Calculated properties

hybrid DFT (HSE06) gives BF48Na8Ni8Tl7 [#1] a formation energy from the elements of -2.34 eV atom⁻¹.